## Bi1 S6 Sc3 in P21/m
strained cells' stresses (r2SCAN) results
longitudinal modulus, as AMSET was given it: 122 GPa